First-principles data

crystal & space group & theory & remark & net spin moment [μB per atom] \\
\hline
NiAl2ZrN4 & R3m & r²SCAN & the magnetic order is undecided & 0.25 \\
Cu3AlP2 & P42/mcm & r2SCAN+rVV10 & - & 0.00 \\